Calculated properties

PBEsol gives monoclinic Br2CdClRb (space group P21/m, #11) (+1.5% biaxial strain parallel to (001), zero out-of-plane strain) an energy relative to the unstrained cell of 1.544 meV/atom and a mean in-plane stress, positive in tension of 0.497 GPa.

PBEsol predicts that tetragonal KLiMgS2 (space group I-4m2, #119) has a volume of 22 Å³/atom.

PBEsol+SOC predicts that Mg3Zr4Al (space group P4/mmm) has a theoretical band gap of 0.0 eV.

HSE06 predicts that rhombohedral FH4K5 (space group R-3m, #166) (under +2.4% shear between [0001] and [11-20]) has a lowest optical phonon at the zone centre (negative if imaginary) of 48.46 cm⁻¹.